DFT results

Task: estimate the DFT (PBEsol) result for ScAlO3 [R3c] (remark: doubtful: it includes the strain energy of another functional's geometry).
Answer: formation energy -3.35 eV/atom

Q: What does DFT-LDA give for the (001) surface of ScZr2C3 [I4/mmm] (13.8 Å film)?
A: The surface energy is 2.03 J/m2.